Simulation summary

1. Cl5 F1 (Cm): r2SCAN+rVV10 shifted to the HSE06 gap zero-frequency electronic refractive index 1.83, high-frequency dielectric constant 3.36, n at 589 nm 1.90, zero-frequency electronic birefringence Δn(0) 0.551, Δn at 589 nm 0.637, reciprocal dispersive power 16
2. Au2 Ga2 Mg1 (P6_3/mmc): DFT (r2SCAN) Drude plasma frequency 7.20 eV, RMS Fermi velocity 10.4 ×10⁵ m/s, product of electrical resistivity ρ and carrier mean free path λ 10.4 ×10⁻¹⁶ Ω m², minimum plasma frequency 7.05 eV, plasma frequency along the direction where it is highest 7.48 eV, best-axis ρλ 9.87 ×10⁻¹⁶ Ω m²
3. Cu2Ge(PO4)2(OH)2·4H2O (P21/c): r2SCAN+U net magnetization 0.00 Bohr magnetons per atom
4. ordered Hg0.25Zn0.75S (Pmn2_1): DFT (r2SCAN) splitting of the top two valence bands 0.00 eV